First-principles data

monoclinic zirconium oxide, Al–Y complex (Al_Zr–Y_Zr); HSE (remark: the host may rearrange around Al_Zr–Y_Zr(0); the host may rearrange around Al_Zr(+1)); E_bind for Al_Zr• + Y_Zr′ → (Al_Zr–Y_Zr)× (positive means attraction) 1.70 eV